Simulation summary

Q: What does r2SCAN give for TiGaAl2 (I4/mmm)?
A: The mean atomic volume is 15.6 Å³ per atom.

Q: What does r2SCAN give for tetragonal AlCo4Fe (P4/nmm)?
A: The mean atomic volume is 11.3 Å³ per atom.